DFT results

1. orthorhombic La-Pd-Sn compound La2PdSn3 (Pmm2): DFT (r2SCAN) resistivity–mean free path product along the worst axis 52.8 ×10⁻¹⁶ Ω m²
2. orthorhombic Sr-Ni-Ir compound Sr2Ni2Ir (Immm): DFT (r2SCAN) resistivity–mean free path product along the worst axis 145 ×10⁻¹⁶ Ω m², spin polarization P of the electric current -5 %
3. ZrCoRuSi2 (I-4m2): DFT (r2SCAN) resistivity–mean free path product along the worst axis 17.2 ×10⁻¹⁶ Ω m²
4. tetragonal lanthanum iron copper silicide LaFeCuSi2 (I-4m2): DFT (r2SCAN) resistivity–mean free path product along the worst axis 24.8 ×10⁻¹⁶ Ω m²
5. monoclinic Co-Ni-Pd compound Co2Ni8Pd (C2/m): DFT (r2SCAN) resistivity–mean free path product along the worst axis 9.03 ×10⁻¹⁶ Ω m², spin polarization P of the electric current 58 %
6. monoclinic palladium gold antimonide PdAuSb4 (P21/c): DFT (r2SCAN) resistivity–mean free path product along the worst axis 20.4 ×10⁻¹⁶ Ω m²
7. tetragonal lanthanum platinum copper germanide LaPtCuGe2 (P4/nmm): DFT (r2SCAN) resistivity–mean free path product along the worst axis 22.9 ×10⁻¹⁶ Ω m²
8. monoclinic yttrium vanadium gallium carbide Y2V4Ga3C3 (C2/c): DFT (r2SCAN) resistivity–mean free path product along the worst axis 34.0 ×10⁻¹⁶ Ω m², spin polarization P of the electric current 2 %
9. ScTc2Be9 (P63/mmc): DFT (r2SCAN) resistivity–mean free path product along the worst axis 23.2 ×10⁻¹⁶ Ω m²
10. Sr2Ca3Si7 (P-62m): DFT (r2SCAN) resistivity–mean free path product along the worst axis 154 ×10⁻¹⁶ Ω m²
11. rhombohedral La-Au-Sn compound LaAu9Sn2 (R-3m): DFT (r2SCAN) resistivity–mean free path product along the worst axis 21.1 ×10⁻¹⁶ Ω m²
12. rhombohedral Ba-Mg-Ag compound BaMgAg2 (R-3m): DFT (r2SCAN) resistivity–mean free path product along the worst axis 26.0 ×10⁻¹⁶ Ω m²
13. orthorhombic Ni-Rh-Cu compound Ni6Rh5Cu (Cmmm): DFT (r2SCAN) resistivity–mean free path product along the worst axis 11.3 ×10⁻¹⁶ Ω m², spin polarization P of the electric current 56 %
14. ZrTa3Nb4 (P4/mmm): DFT (r2SCAN) resistivity–mean free path product along the worst axis 5.15 ×10⁻¹⁶ Ω m²
15. tetragonal Ho-Fe-Al compound HoFe4Al8 (I4/mmm): DFT (r2SCAN) resistivity–mean free path product along the worst axis 26.3 ×10⁻¹⁶ Ω m², spin polarization P of the electric current 17 %
16. monoclinic Co-Ni-Rh compound Co4Ni2Rh3 (C2/m): DFT (r2SCAN) resistivity–mean free path product along the worst axis 9.61 ×10⁻¹⁶ Ω m², spin polarization P of the electric current 39 %
17. tetragonal Cr-Ir-Zn compound CrIr2Zn2 (I4/mmm): DFT (r2SCAN) resistivity–mean free path product along the worst axis 25.9 ×10⁻¹⁶ Ω m²
18. hexagonal yttrium zinc aluminum silicide Y3ZnAl3Si2 (P-62m): DFT (r2SCAN) resistivity–mean free path product along the worst axis 30.1 ×10⁻¹⁶ Ω m²
19. Nb3SiN (Cmcm): DFT (r2SCAN) resistivity–mean free path product along the worst axis 36.6 ×10⁻¹⁶ Ω m²
20. hexagonal titanium platinum oxide Ti5Pt3O (P63/mcm): DFT (r2SCAN) resistivity–mean free path product along the worst axis 23.9 ×10⁻¹⁶ Ω m²
21. Sr3NiAg (C2/m): DFT (r2SCAN) resistivity–mean free path product along the worst axis 41.2 ×10⁻¹⁶ Ω m², spin polarization P of the electric current 6 %
22. orthorhombic potassium calcium rhenium hydride KCaReH9 (Pnma): DFT (r2SCAN) resistivity–mean free path product along the worst axis 241 ×10⁻¹⁶ Ω m²
23. VMn3Ga2C2 (P3m1): DFT (r2SCAN) resistivity–mean free path product along the worst axis 160 ×10⁻¹⁶ Ω m²
24. tetragonal barium manganese silver phosphide BaMnAgP (P4/nmm): DFT (r2SCAN) resistivity–mean free path product along the worst axis 95.3 ×10⁻¹⁶ Ω m²